{"formula": "hydroxylated anatase-phase TiO₂ (001), terminal OH site density 4.7 per nm²", "case": "reaction OH* + phenol → OPh* + H2O (surface group's replacement), in-plane supercell area 1.28 nm²", "xc": "r²SCAN+rVV10", "r(Ti-O), bond formed, in the product geometry [Å]": 1.86}